According to DFT (PBE), aluminum has an electronic DOS in a window of about ±0.4 eV centered on the Fermi energy of 0.407 states/eV per atom.